Calculated properties

rev-vdW-DF2 run on Mo(110), with half a layer of O in threefold hollows (2×1), band of the in-plane vibration of H bonded to three Mo (mixed with the up-and-down vibration of H bonded to three Mo; the higher in wavenumber of 2 such; one mode per cell) at the reacting site after the step H2S → SH* + H* (H2S dissociates at a bond to H), 1.1 nm² cell (remark: such values missed their lab check in r2SCAN+rVV10; the product may have lower forms) finished: harmonic vibrational wavenumber ν̃ = 827 cm⁻¹
PBEsol run on α-cristobalite SiO2(101) with 4.9 single silanols per nm², band of the antisymmetric N-H stretch of weakly hydrogen-bonded NH2 bonded to N (one mode per cell) at the reacting site after the step O-MoCl4* + N2H4 → O-MoCl3(NHNH2)* + HCl (earlier: MoCl5 binds at O-H and loses Cl as HCl), 1.6 nm² cell (remark: such values missed their lab check in r2SCAN+rVV10; the product may have lower forms) finished: harmonic vibrational wavenumber ν̃ = 3479 cm⁻¹
PBEsol at r²SCAN's lattice run on 4H-carborundum [P63mc], P-vacancy pair (PSi–VSi), 4H polytype, charge -1, Cs symmetry, local vibrational mode: the 2nd highest of 2, mostly of atoms other than the defect's P, in a phonon gap (remark: its lab check passed, but had no case like this) finished: ω_harm = 716 cm⁻¹
PBEsol at r²SCAN's lattice run on HfO2 [Pca21], C on O's site next to C on O's site, charge +4, at a 4-fold site of O, C1 symmetry, local vibrational mode: the 3rd highest of 4 (remark: its lab check passed, but had no case like this) finished: ω_harm = 939 cm⁻¹
PBEsol run on clean (0001) surface of ruthenium, band of the bend of CH bonded to two C, Pt and Ru (the highest in wavenumber of 8 such; one mode per cell) at the reacting site after the step Pt(MeCp)Me3 → C9H15Pt* + H* (Pt(MeCp)Me3 dissociates at a C-H bond of the ring's methyl), 1.0 nm² cell (remark: such values missed their lab check in r2SCAN+rVV10; the product may have lower forms) finished: harmonic vibrational wavenumber ν̃ = 1347 cm⁻¹
r²SCAN+rVV10 run on NH2/NH-terminated β-Si3N4(0001) (6.0 NH2 nm⁻², 6.0 NH nm⁻²), gain peak (mostly the symmetric C-H stretch of CH3 bonded to O) in the infrared difference spectrum (after less before, reacting groups only, field normal to the surface, 20 cm-1 line width) of the step N-H* + Si(nPr)(OMe)3 → N-Si(nPr)(OMe)2* + MeOH, 1.5 nm² cell (remark: such values missed their lab check in r2SCAN+rVV10; the product may have lower forms) finished: harmonic vibrational wavenumber ν̃ = 2980 cm⁻¹
rev-vdW-DF2 run on H-passivated Ge(100)-2×1 surface made up of H–Ge–Ge–H dimers, band of the Ge-H stretch of GeH bonded to three Ge (one mode per cell) at the reacting site before the step Ge-H* + Hf(NEtMe)4 → Ge-NEtMe* + HfH(NEtMe)3, 1.3 nm² cell finished: harmonic vibrational wavenumber ν̃ = 1965 cm⁻¹
r²SCAN+rVV10 run on otherwise H-terminated Si(110), gain peak (mostly the symmetric Sn-H stretch of SnH3 bonded to Si) in the infrared difference spectrum (after less before, reacting groups only, field normal to the surface, 20 cm-1 line width) of the step SnH4(g) → SnH3* + H* (at two bonded surface atoms (bare Si and bare Si)), 1.3 nm² cell (remark: the product may have lower forms) finished: harmonic vibrational wavenumber ν̃ = 1891 cm⁻¹
PBEsol run on amorphous InGaZnO4 with 6.9 OH/nm², band of the rock of SiH3 bonded to O (2 modes per cell) at the reacting site before the step O-H* + O-SiH3* → (O)2SiH2* + H2 (earlier: SiH3(NiPr2) binds at O-H and loses NiPr2 as HNiPr2), 1.2 nm² cell (remark: such values missed their lab check in r2SCAN+rVV10; one small patch, and a learned potential made the glass) finished: intensity-weighted mean harmonic frequency = 694 cm⁻¹
PBEsol run on sphalerite-type ZnS(110) with a 2:1 mix of molecular and dissociated (SH + H) H2S, totaling one molecule per surface Zn, band of the S-H stretch of hydrogen-bonded SH2 bonded to Zn (the higher in wavenumber of 2 such; one mode per cell) at the reacting site after the step S-H* + MoO2Cl2 → S-MoO2Cl* + HCl, 1.2 nm² cell (remark: the product may have lower forms) finished: harmonic vibrational wavenumber ν̃ = 2190 cm⁻¹
r2SCAN run on romarchite (tin(II) oxide), vacancy-H pair (V_O–H_i), charge +1, Cs but nearly D2d symmetry, local vibrational mode: the 2nd highest of 3 (remark: the H fills the vacancy; less sure, as it changed much in a smaller cell) finished: ω_harm = 855 cm⁻¹, wavenumber ν̃ in the harmonic approximation for ²H on the defect's H site = 628 cm⁻¹
HSE06 at r²SCAN's lattice run on theta-aluminium oxide [C2/m], Si-H pair (Si_Al–H_i), charge 0, C1 symmetry, local vibrational mode: the 3rd highest of 3, a bend or wag of H across its bonds to Si and Al finished: ω_harm = 1313 cm⁻¹